Calculated properties

Crystal  Case  Theory  Remark  Result
o-Hf0.5Zr0.5O2 (Pca2₁, polar)  film orientation (011), biaxial strain -1%, alloy model: one Hf16Zr16O64 SQS, domain state: single, tensor axes: 1 = long axis, 3 = P direction from the fluorite reference  DFT-PBEsol  not checked against measurements  piezoelectric modulus d33,f of a laterally clamped film along the surface normal -1.21 pm/V
wurtzite-structure GaN with 33.3% of its cation sites occupied by In  (0001) film, +2% biaxial strain, one Ga32In16N48 SQS, single-domain  DFT-PBEsol  the same calculation in r2SCAN+rVV10 missed its lab check  piezoelectric modulus d33,f of a laterally clamped film along the surface normal 4.31 pm/V
polar orthorhombic (Pca21) ZrO2 with Sc on 6.25% of the cation sites and compensating vacancies on 1.56% of the O sites  (001) film at -3% biaxial strain, one quasi-random Zr30Sc2O63 cell, single domain, axis 1 the long one and 3 along the polarization as counted from fluorite  DFT-PBEsol  not checked against measurements; functionals disagree widely  piezoelectric modulus d33,f of a laterally clamped film along the surface normal -0.72 pm/V
Hf0.5Zr0.5O2 (polar orthorhombic, Pca2_1) with Al on 6.25% of cation sites and O-site vacancies of which 1.56% of O sites are compensating and 3.12% uncompensated  zero stress, single Hf15Zr15Al2O61 SQS, single domain, axis 1 ∥ long axis, axis 3 ∥ P (fluorite reference)  DFT-HSE06  not checked against measurements  thin-film piezoelectric coefficient d33,f along c, substrate-clamped -3.81 pm/V
wurtzite-structure GaN with 8.33% of its cation sites occupied by Sc  (0001) film, -2% biaxial strain, one Ga44Sc4N48 SQS, single-domain  DFT (LDA)  the same calculation in r2SCAN+rVV10 missed its lab check  piezoelectric modulus d33,f of a laterally clamped film along the surface normal 1.69 pm/V
polar Pca2₁ phase of Hf0.5Zr0.5O2 with 6.25 cat.% Sc and compensating vacancies on 1.56% of O sites  film orientation (111), biaxial strain -2%, alloy model: one Hf15Zr15Sc2O63 SQS, domain state: single, tensor axes: 1 = long axis, 3 = P direction from the fluorite reference  DFT (LDA)  not checked against measurements  piezoelectric modulus d33,f of a laterally clamped film along the surface normal -2.39 pm/V
wurtzite-structure Al0.75Sc0.25N with 16.7% of its cation sites occupied by La  (0001) film, -3% biaxial strain, one Al28Sc12La8N48 SQS, single-domain  r2SCAN+rVV10  this method missed its lab check  piezoelectric modulus d33,f of a laterally clamped film along the surface normal 4.39 pm/V
polar Pca2₁ phase of HfO2 with 6.25 cat.% Ca and compensating vacancies on 3.12% of O sites  film orientation (001), biaxial strain +2%, alloy model: one Hf30Ca2O62 SQS, domain state: single, tensor axes: 1 = long axis, 3 = P direction from the fluorite reference  DFT-r2SCAN  not checked against measurements  piezoelectric modulus d33,f of a laterally clamped film along the surface normal -5.41 pm/V
wurtzite polymorph of ZnO  (0001) thin film under 0% epitaxial strain, equal biaxial, single domain  DFT (LDA)  not checked against measurements; may be wrong, to judge by measurements  piezoelectric modulus d33,f of a laterally clamped film along the surface normal 5.52 pm/V
Zn-Si co-doped wurtzite GaN with 8.33% Zn and 8.33% Si on the cation sites  (0001) film, +2% biaxial strain, one Ga40Zn4Si4N48 SQS, single-domain  r2SCAN+rVV10  this method missed its lab check  piezoelectric modulus d33,f of a laterally clamped film along the surface normal 2.81 pm/V
polar orthorhombic (Pca21) HfO2 with Si on 6.25% of the cation sites  film orientation (001), biaxial strain -3%, alloy model: one Hf30Si2O64 SQS, domain state: single, tensor axes: 1 = long axis, 3 = P direction from the fluorite reference  DFT-r2SCAN  not checked against measurements; functionals disagree widely  piezoelectric modulus d33,f of a laterally clamped film along the surface normal 0.69 pm/V
polar Pca2₁ phase of Hf0.5Zr0.5O2 with 3.12 cat.% Ca and compensating vacancies on 1.56% of O sites  film orientation (111), biaxial strain -1%, alloy model: one Zr16Hf15CaO63 SQS, domain state: single, tensor axes: 1 = long axis, 3 = P direction from the fluorite reference  DFT (LDA)  not checked against measurements  piezoelectric modulus d33,f of a laterally clamped film along the surface normal -2.44 pm/V
polar orthorhombic (Pca21) HfO2 with Ce on 12.5% of the cation sites  film orientation (111), biaxial strain +2%, alloy model: one Hf28Ce4O64 SQS, domain state: single, tensor axes: 1 = long axis, 3 = P direction from the fluorite reference  DFT-PBEsol  not checked against measurements  piezoelectric modulus d33,f of a laterally clamped film along the surface normal -1.02 pm/V
polar orthorhombic (Pca21) ZrO2 with La on 6.25% of the cation sites and compensating vacancies on 1.56% of the O sites  (111) film at 0% biaxial strain, one quasi-random Zr30La2O63 cell, single domain, axis 1 the long one and 3 along the polarization as counted from fluorite  DFT-PBEsol  not checked against measurements  piezoelectric modulus d33,f of a laterally clamped film along the surface normal -3.18 pm/V
polar Pca2₁ phase of ZrO2 with 6.25 cat.% Ga and compensating vacancies on 1.56% of O sites  film orientation (001), biaxial strain 0%, alloy model: one Zr30Ga2O63 SQS, domain state: single, tensor axes: 1 = long axis, 3 = P direction from the fluorite reference  DFT (LDA)  not checked against measurements  piezoelectric modulus d33,f of a laterally clamped film along the surface normal -3.50 pm/V
o-ZrO2 (Pca2₁, polar)  (111) film with ε_xx = ε_yy = -3% in the film plane, monodomain, index 1 for the long axis, index 3 for the polarization direction relative to fluorite  DFT-r2SCAN  not checked against measurements  piezoelectric modulus d33,f of a laterally clamped film along the surface normal -4.96 pm/V
wurtzite ZnO with Mg on 33.3% of the cation sites  (0001) film at -1% biaxial strain, one quasi-random Zn32Mg16O48 cell, single domain  DFT-PBEsol  the same calculation in r2SCAN+rVV10 missed its lab check  piezoelectric modulus d33,f of a laterally clamped film along the surface normal 5.81 pm/V
polar Pca2₁ phase of ZrO2 with 3.12 cat.% Be and compensating vacancies on 1.56% of O sites  film orientation (111), biaxial strain 0%, alloy model: one Zr31BeO63 SQS, domain state: single, tensor axes: 1 = long axis, 3 = P direction from the fluorite reference  DFT-PBEsol  not checked against measurements; functionals disagree widely  piezoelectric modulus d33,f of a laterally clamped film along the surface normal -0.65 pm/V
wurtzite-structure GaN with 8.33% of its cation sites occupied by Lu  (0001) film, -1% biaxial strain, one Ga44Lu4N48 SQS, single-domain  DFT (LDA)  the same calculation in r2SCAN+rVV10 missed its lab check  piezoelectric modulus d33,f of a laterally clamped film along the surface normal 2.34 pm/V
wurtzite GaN with La on 33.3% of the cation sites  (0001) film at 0% biaxial strain, one quasi-random Ga32La16N48 cell, single domain  DFT-r2SCAN  the same calculation in r2SCAN+rVV10 missed its lab check  piezoelectric modulus d33,f of a laterally clamped film along the surface normal 4.57 pm/V
polar orthorhombic (Pca21) ZrO2 with Ce on 12.5% of the cation sites  film orientation (001), biaxial strain +2%, alloy model: one Zr28Ce4O64 SQS, domain state: single, tensor axes: 1 = long axis, 3 = P direction from the fluorite reference  DFT-PBEsol  not checked against measurements  piezoelectric modulus d33,f of a laterally clamped film along the surface normal -7.37 pm/V
polar Pca2₁ phase of Hf0.5Zr0.5O2 with 6.25 cat.% Mg and compensating vacancies on 3.12% of O sites  film orientation (111), biaxial strain 0%, alloy model: one Hf15Zr15Mg2O62 SQS, domain state: single, tensor axes: 1 = long axis, 3 = P direction from the fluorite reference  DFT-PBEsol  not checked against measurements  piezoelectric modulus d33,f of a laterally clamped film along the surface normal -0.60 pm/V
polar orthorhombic (Pca21) Hf0.5Zr0.5O2 with W on 12.5% of the cation sites and compensating vacancies on 6.25% of the cation sites  stress-free, one quasi-random Zr14Hf12W4O64 cell, single domain, axis 1 the long one and 3 along the polarization as counted from fluorite  DFT (LDA)  not checked against measurements; functionals disagree widely  thin-film piezoelectric coefficient d33,f along c, substrate-clamped -16.81 pm/V
polar Pca2₁ phase of ZrO2 with 3.12 cat.% Ca and compensating vacancies on 1.56% of O sites  film orientation (111), biaxial strain -1%, alloy model: one Zr31CaO63 SQS, domain state: single, tensor axes: 1 = long axis, 3 = P direction from the fluorite reference  DFT (LDA)  not checked against measurements  piezoelectric modulus d33,f of a laterally clamped film along the surface normal -2.75 pm/V